DFT results

- GaTaO4 [Cmmm], +1% uniaxial strain along [010]: MS2 energy relative to the unstrained structure 0.822 meV atom⁻¹, σ (uniaxial, tension positive) 1.905 GPa